Within r2SCAN, silver solute at the Σ5 (310)[001] coincidence-site-lattice symmetric tilt boundary in bcc molybdenum (area per solute atom of 0.78 nm²) (remark: only its sign was checked against measurements) is found to have a Δ(2γ_int) per solute atom in the Rice-Wang model, solute at its most stable site on either fracture surface (negative = embrittling) of -1.80 eV and an areal change in separation energy caused by the solute, for the most favorable site on either fracture surface of -0.37 J/m².